| crystal | space group | method | result |
|---|---|---|---|
| AgAu2Sr5 | I4/mcm, no. 140 | DFT-r2SCAN | free-carrier plasma energy without interband screening 2.37 eV; minimum unscreened plasma energy over polarizations 2.09 eV; lowest plasmon frequency 4.43 eV; energy width of the transparent range above the plasmon 0.00 eV; −ε1/ε2 at 633 nm 1.1; solar absorptance αs (opaque) 32 % |
| CSc5Se4 | I4/mmm, no. 139 | DFT-r2SCAN | free-carrier plasma energy without interband screening 3.77 eV; minimum unscreened plasma energy over polarizations 1.18 eV; lowest plasmon frequency 1.77 eV; energy width of the transparent range above the plasmon 0.00 eV; solar absorptance αs (opaque) 57 %; visible light transmittance of a 10 nm film 59 % |
| Y3Cu2Ag4 | C2/m | DFT-r2SCAN | free-carrier plasma energy without interband screening 4.44 eV; minimum unscreened plasma energy over polarizations 3.15 eV; lowest plasmon frequency 11.04 eV; −ε1/ε2 at 633 nm 1.2; solar absorptance αs (opaque) 30 %; visible light transmittance of a 10 nm film 44 % |
| Ti6RuTe2 | P-62m | DFT-r2SCAN | free-carrier plasma energy without interband screening 3.16 eV; minimum unscreened plasma energy over polarizations 1.91 eV; lowest plasmon frequency 17.84 eV; −ε1/ε2 at 633 nm 0.05; solar absorptance αs (opaque) 42 %; visible light transmittance of a 10 nm film 22 % |
| Ga4InLa2Pt3 | P-4m2, no. 115 | DFT-r2SCAN | free-carrier plasma energy without interband screening 4.24 eV; minimum unscreened plasma energy over polarizations 2.58 eV; lowest plasmon frequency 13.55 eV; −ε1/ε2 at 633 nm 0.23; solar absorptance αs (opaque) 41 %; visible light transmittance of a 10 nm film 30 % |
| Mg2Sc | I4/mmm, no. 139 | DFT-r2SCAN | free-carrier plasma energy without interband screening 4.84 eV; minimum unscreened plasma energy over polarizations 4.20 eV; lowest plasmon frequency 11.69 eV; −ε1/ε2 at 633 nm 0.31; solar absorptance αs (opaque) 37 %; visible light transmittance of a 10 nm film 30 % |
| Ag5Mg2Sn | I4/mmm, no. 139 | DFT-r2SCAN | free-carrier plasma energy without interband screening 6.84 eV; minimum unscreened plasma energy over polarizations 6.65 eV; lowest plasmon frequency 8.72 eV; −ε1/ε2 at 633 nm 1.9; solar absorptance αs (opaque) 17 %; visible light transmittance of a 10 nm film 30 % |
| Ca2Ge4Pt3 | Cmce, no. 64 | DFT-r2SCAN | free-carrier plasma energy without interband screening 3.66 eV; minimum unscreened plasma energy over polarizations 3.38 eV; lowest plasmon frequency 14.70 eV; −ε1/ε2 at 633 nm 0.23; solar absorptance αs (opaque) 39 %; visible light transmittance of a 10 nm film 26 % |
| BaIn2Al2 | P4/nmm | DFT-r2SCAN | free-carrier plasma energy without interband screening 3.89 eV; minimum unscreened plasma energy over polarizations 1.87 eV; lowest plasmon frequency 11.16 eV; solar absorptance αs (opaque) 39 %; visible light transmittance of a 10 nm film 14 %; energy width ΔE of the hyperbolic window 0.00 eV |
| BaGa6Pt4 | P-6m2, no. 187 | DFT-r2SCAN | free-carrier plasma energy without interband screening 4.92 eV; minimum unscreened plasma energy over polarizations 3.66 eV; lowest plasmon frequency 13.96 eV; −ε1/ε2 at 633 nm 0.65; solar absorptance αs (opaque) 32 %; visible light transmittance of a 10 nm film 29 % |
| C2ScSn2Zr3 | P3m1, no. 156 | DFT-r2SCAN | free-carrier plasma energy without interband screening 4.14 eV; minimum unscreened plasma energy over polarizations 2.57 eV; lowest plasmon frequency 15.97 eV; solar absorptance αs (opaque) 47 %; visible light transmittance of a 10 nm film 25 %; energy width ΔE of the hyperbolic window 0.00 eV |
| B7RhSc3 | Cmcm, no. 63 | DFT-r2SCAN | free-carrier plasma energy without interband screening 2.51 eV; minimum unscreened plasma energy over polarizations 2.15 eV; lowest plasmon frequency 20.18 eV; solar absorptance αs (opaque) 52 %; visible light transmittance of a 10 nm film 29 %; energy width ΔE of the hyperbolic window 0.00 eV |
| TiCo4Ir | F-43m | DFT-r2SCAN | free-carrier plasma energy without interband screening 3.02 eV; lowest plasmon frequency 9.45 eV; −ε1/ε2 at 633 nm 0.06; solar absorptance αs (opaque) 36 %; visible light transmittance of a 10 nm film 19 %; average interband ε₂ between 800 and 2500 nm 69 |
| AgAlLaSc | F-43m, no. 216 | DFT-r2SCAN | free-carrier plasma energy without interband screening 2.59 eV; lowest plasmon frequency 4.82 eV; energy width of the transparent range above the plasmon 0.00 eV; −ε1/ε2 at 633 nm 0.10; solar absorptance αs (opaque) 46 %; visible light transmittance of a 10 nm film 34 % |
| BaFSb | P21/m, no. 11 | r2SCAN+rVV10 | free-carrier plasma energy without interband screening 1.54 eV; minimum unscreened plasma energy over polarizations 0.39 eV; −ε1/ε2 at 633 nm 0.45; solar absorptance αs (opaque) 56 %; visible light transmittance of a 10 nm film 49 %; energy width ΔE of the hyperbolic window 0.00 eV |
| Ag3AlBa2In4 | P-4m2, no. 115 | DFT-r2SCAN | free-carrier plasma energy without interband screening 4.45 eV; minimum unscreened plasma energy over polarizations 3.34 eV; lowest plasmon frequency 10.26 eV; −ε1/ε2 at 633 nm 0.69; solar absorptance αs (opaque) 37 %; visible light transmittance of a 10 nm film 36 % |
| AuIrPtZn3Zr3 | P-6, no. 174 | DFT-r2SCAN | free-carrier plasma energy without interband screening 3.34 eV; minimum unscreened plasma energy over polarizations 2.51 eV; lowest plasmon frequency 13.66 eV; solar absorptance αs (opaque) 42 %; visible light transmittance of a 10 nm film 17 %; energy width ΔE of the hyperbolic window 0.00 eV |
| Ag8BaIn4 | I4/mmm, no. 139 | DFT-r2SCAN | free-carrier plasma energy without interband screening 5.52 eV; minimum unscreened plasma energy over polarizations 4.77 eV; lowest plasmon frequency 8.22 eV; −ε1/ε2 at 633 nm 1.2; solar absorptance αs (opaque) 27 %; visible light transmittance of a 10 nm film 30 % |
| AlLa2Pt3Si4 | P-4m2, no. 115 | DFT-r2SCAN | free-carrier plasma energy without interband screening 4.53 eV; minimum unscreened plasma energy over polarizations 2.42 eV; lowest plasmon frequency 15.94 eV; solar absorptance αs (opaque) 46 %; visible light transmittance of a 10 nm film 29 %; energy width ΔE of the hyperbolic window 0.00 eV |
| Al3La2Pt4Sn | P-4m2, no. 115 | DFT-r2SCAN | free-carrier plasma energy without interband screening 4.40 eV; minimum unscreened plasma energy over polarizations 2.70 eV; lowest plasmon frequency 13.49 eV; −ε1/ε2 at 633 nm 0.41; solar absorptance αs (opaque) 38 %; visible light transmittance of a 10 nm film 33 % |
| Mg8Rh | I4/mmm, no. 139 | DFT-r2SCAN | free-carrier plasma energy without interband screening 5.23 eV; lowest plasmon frequency 11.53 eV; −ε1/ε2 at 633 nm 0.74; solar absorptance αs (opaque) 26 %; visible light transmittance of a 10 nm film 17 %; energy width ΔE of the hyperbolic window 0.00 eV |
| AlB4Mo3 | Pmmm, no. 47 | DFT-r2SCAN | free-carrier plasma energy without interband screening 4.59 eV; minimum unscreened plasma energy over polarizations 2.76 eV; lowest plasmon frequency 23.69 eV; solar absorptance αs (opaque) 44 %; visible light transmittance of a 10 nm film 17 %; energy width ΔE of the hyperbolic window 0.00 eV |
| Al6Pd4Sr | P-6m2, no. 187 | DFT-r2SCAN | free-carrier plasma energy without interband screening 5.11 eV; minimum unscreened plasma energy over polarizations 3.83 eV; lowest plasmon frequency 2.94 eV; energy width of the transparent range above the plasmon 0.00 eV; −ε1/ε2 at 633 nm 0.88; solar absorptance αs (opaque) 30 % |
| CaPRh2Si | I4mm, no. 107 | DFT-r2SCAN | free-carrier plasma energy without interband screening 3.73 eV; minimum unscreened plasma energy over polarizations 3.59 eV; lowest plasmon frequency 16.22 eV; −ε1/ε2 at 633 nm 0.05; solar absorptance αs (opaque) 47 %; visible light transmittance of a 10 nm film 31 % |
| CuOSeSr | P63mc, no. 186 | DFT-r2SCAN | free-carrier plasma energy without interband screening 2.66 eV; minimum unscreened plasma energy over polarizations 0.95 eV; lowest plasmon frequency 2.25 eV; energy width of the transparent range above the plasmon 1.80 eV; −ε1/ε2 at 633 nm 0.06; solar absorptance αs (opaque) 65 % |
| AsGe2S2 | C2/m, no. 12 | r2SCAN+rVV10 | free-carrier plasma energy without interband screening 2.45 eV; minimum unscreened plasma energy over polarizations 0.45 eV; lowest plasmon frequency 18.13 eV; solar absorptance αs (opaque) 67 %; visible light transmittance of a 10 nm film 54 %; energy width ΔE of the hyperbolic window 0.34 eV |
| BaCuZn4 | C2/m | DFT-r2SCAN | free-carrier plasma energy without interband screening 3.62 eV; minimum unscreened plasma energy over polarizations 3.32 eV; lowest plasmon frequency 10.55 eV; −ε1/ε2 at 633 nm 0.25; solar absorptance αs (opaque) 35 %; visible light transmittance of a 10 nm film 19 % |
| AuPSn2 | R-3m, no. 166 | DFT-r2SCAN | free-carrier plasma energy without interband screening 7.30 eV; minimum unscreened plasma energy over polarizations 7.23 eV; lowest plasmon frequency 15.63 eV; −ε1/ε2 at 633 nm 0.79; solar absorptance αs (opaque) 23 %; visible light transmittance of a 10 nm film 15 % |
| PdRh2Zn3 | Cmmm, no. 65 | DFT-r2SCAN | free-carrier plasma energy without interband screening 5.76 eV; minimum unscreened plasma energy over polarizations 5.52 eV; lowest plasmon frequency 18.59 eV; −ε1/ε2 at 633 nm 0.12; solar absorptance αs (opaque) 39 %; visible light transmittance of a 10 nm film 27 % |
| Ga3La3Pt8 | C2/m, no. 12 | DFT-r2SCAN | free-carrier plasma energy without interband screening 3.17 eV; minimum unscreened plasma energy over polarizations 2.39 eV; lowest plasmon frequency 12.29 eV; −ε1/ε2 at 633 nm 0.03; solar absorptance αs (opaque) 42 %; visible light transmittance of a 10 nm film 25 % |
| GaGeYb | P63/mmc, no. 194 | DFT-r2SCAN | free-carrier plasma energy without interband screening 2.49 eV; minimum unscreened plasma energy over polarizations 2.22 eV; lowest plasmon frequency 14.01 eV; solar absorptance αs (opaque) 49 %; visible light transmittance of a 10 nm film 24 %; energy width ΔE of the hyperbolic window 0.00 eV |
| AgHf2Mg | P4mm, no. 99 | DFT-r2SCAN | free-carrier plasma energy without interband screening 3.89 eV; minimum unscreened plasma energy over polarizations 3.66 eV; lowest plasmon frequency 13.22 eV; −ε1/ε2 at 633 nm 0.08; solar absorptance αs (opaque) 41 %; visible light transmittance of a 10 nm film 19 % |